First-principles data

When TiV2TaSi4 (Pmm2) is calculated with PET-OMat-S (machine-learned potential), the energy of formation is -0.35 eV per atom.

We ran HSE on La2Sc2Sn2N (I4/mmm) and found that its volume is 24.4 Å³ per atom.

We ran r²SCAN on In2GaAl2As5 (Imm2) (remark: without LO-TO splitting) and found that its top optical phonon is 374 cm⁻¹.

When Pb4O2SBr2 (C2/m) is calculated with GGA-PBEsol, the lowest optical phonon at the zone centre (negative if imaginary) is 45.81 cm⁻¹, the mean electronic relative permittivity is 7.279 and the long-wavelength refractive index (mean over directions) is 2.698.

When MgSiPAs (I2_12_12_1) is calculated with MACE-MPA-0+D3(BJ) (machine-learned potential), the shear modulus (Hill average) is 24.84 GPa, the Young's modulus (Hill average) is 67.36 GPa, the Poisson's ratio (Hill average) is 0.356, the longitudinal speed of sound in a polycrystal is 6.062 km/s, the transverse speed of sound in a polycrystal is 2.866 km/s and the elastic Debye temperature is 344.1 K.

We ran r²SCAN on Ge4As3P (I4mm) and found that its density of states within about 0.4 eV of the Fermi level is 0.235 states/eV per atom, its highest zone-centre vibration of the computed cell is 320.1 cm⁻¹ and its energy of mixing from GeP and GeAs in the I4mm structure is 10.05 meV/atom.

We ran PET-OMat-S (machine-learned potential) on ordered In0.2Ga0.8P (Imm2) and found that its lowest optical phonon at the zone centre (negative if imaginary) is 63.95 cm⁻¹, its mean lattice thermal conductivity at 300 K is 38.46 W/(m K) and its mean lattice thermal conductivity at 300 K with a single isotope of each element is 40.00 W/(m K).

When NbS2 (R-3m) (at 1.5 GPa) is calculated with r2SCAN+D3(BJ), the change in volume is -3.139 %.